Computed values

* zinc-blende ZnS (F-43m), vanadium (V, which isn't a vacancy) on Zn's site: DD-RSH-CAM (remark: less sure for a partly filled d or f shell; this method missed its lab check) transition level ε(+1/0) measured from the VBM 2.06 eV, transition level ε(+1/0) measured down from the CBM 2.04 eV
* rutile O$_{2}$Sn (P4$_{2}$/mnm, No. 136), substitutional silicon on the oxygen site (SiO): G0W0 from r2SCAN + r2SCAN relaxation energies (remark: an unsure finite-size correction; a charge may not be stable; the host's gap may be too narrow; the carriers probably lie mostly on the host's atoms; not converged with the cell's size; not checked against measurements) transition level ε(+5/+4) measured from the VBM 1.09 eV
* ordered Hf$_{0.5}$Zr$_{0.5}$O$_{2}$ (Cmmm, No. 65), platinum interstitial defect (Pt$_\text{i}$): G0W0 from r2SCAN + r2SCAN relaxation energies (remark: a lower state may be missing; spin-orbit coupling matters here, and is left out; less sure for a partly filled d or f shell; the host's gap may be too narrow; not converged with the cell's size; not checked against measurements) transition level ε(+2/0) measured from the VBM 2.85 eV, transition level ε(0/-2) measured from the VBM 4.31 eV
* cubic O$_{3}$Sc$_{2}$, scandium vacancy defect (VSc), 6-fold O-coordinated Sc site, mean distance 2.12 Å, total magnetic moment 1 μB for q = -2 and 0 μB for q = -3: r2SCAN (remark: one charge is never the lowest (negative U); this method missed its lab check) transition level ε(-2/-3) measured from the VBM 0.77 eV, transition level ε(-2/-3) measured down from the CBM 3.67 eV
* hexagonal La$_{2}$O$_{3}$ (P$\bar{3}$m1, No. 164), hafnium-vacancy pair (HfLa–VO), minimum-energy configuration at every charge state: HSE06 (remark: its two charges lie on unlike sites or axes; not checked against measurements) transition level ε(+2/+1) measured from the VBM 4.23 eV, ∂(ε(+2/+1) − E$_{VBM}$)/∂P 29 meV/GPa, pressure coefficient of the depth of the (+2/+1) charge transition level below the conduction band edge -24 meV/GPa
* 4H-CSi (P6$_{3}$mc, No. 186), aluminum-fluorine pair (AlSi–FC), minimum-energy configuration at every charge state: r2SCAN (remark: not checked against measurements) transition level ε(+2/0) measured from the VBM 1.06 eV, ∂(ε(+2/0) − E$_{VBM}$)/∂P 2 meV/GPa, pressure coefficient of the depth of the (+2/0) charge transition level below the conduction band edge 0 meV/GPa
* ZrSiO4 (I41/amd), interstitial Mo: HSE06 (remark: a lower state may be missing; less sure for a partly filled d or f shell; the host's gap may be too narrow; this method missed its lab check) transition level ε(+3/+2) measured from the VBM 2.89 eV, transition level ε(+3/+2) measured down from the CBM 3.56 eV, transition level ε(+2/+1) measured from the VBM 4.05 eV, transition level ε(+2/+1) measured down from the CBM 2.41 eV, transition level ε(+1/0) measured from the VBM 4.93 eV, transition level ε(+1/0) measured down from the CBM 1.53 eV
* Ga interstitial in a-Al$_{3}$O$_{3}$N, averaged over the lowest-energy site in each cell: r2SCAN+rVV10 on r2SCAN geometries (remark: not checked against measurements; a learned potential made the glass; charge or spin leaves the guest in some cells) transition level ε(+1/0) measured from the VBM 3.40 eV
* α-Al$_{2}$O$_{3}$ (R$\bar{3}$c, No. 167), substitutional beryllium on the aluminum site (BeAl), spin magnetic moments of 2 and 1 μB in charge states +1 and 0, respectively: HISS (remark: this method missed its lab check) transition level ε(+1/0) measured from the VBM 1.35 eV, transition level ε(+1/0) measured down from the CBM 8.10 eV
* AsGa, substitutional antimony on the gallium site (SbGa), spin magnetic moments of 1 and 0 μB in charge states +1 and 0, respectively: HISS (remark: this method missed its lab check) transition level ε(+1/0) measured from the VBM 1.35 eV, transition level ε(+1/0) measured down from the CBM 0.37 eV
* alpha-quartz SiO2 (P3221), Al on Si's site next to a vacancy of O, net spin 0 μB at charge +1 and 1 μB at charge 0, in a metastable form at charge +1: HSE06 (remark: it has rearranged away from the named sites; one charge is never the lowest (negative U)) transition level ε(+1/0) measured from the VBM 3.76 eV, transition level ε(+1/0) measured down from the CBM 4.06 eV
* ferroelectric LiO$_{3}$Ta, chlorine interstitial defect (Cl$_\text{i}$): DD-RSH-CAM (remark: a lower state may be missing; the guest may have taken a host atom's site; an unsure finite-size correction; this method missed its lab check) transition level ε(+5/+3) measured from the VBM 2.17 eV, transition level ε(+5/+3) measured down from the CBM 4.37 eV